Calculations on a surface Ti atom (bonded to 5 N, and to Co of the adsorbate; level with the adsorbate-free surface's top heavy atom) beside the adsorbed product of the step CCTBA → CO* + C11H10Co2O5* (CCTBA dissociates at its Co-C bond) on clean (100)-oriented TiN surface (adsorbate coverage of 0.86 per nm²) with RPBE ΔSCF on r2SCAN+rVV10 geometries (remark: its lab check passed, but had no case like this; the product may have lower forms) yield a core-level Ti 2p3/2 binding-energy shift (relative to the substrate's own line) of 0.22 eV.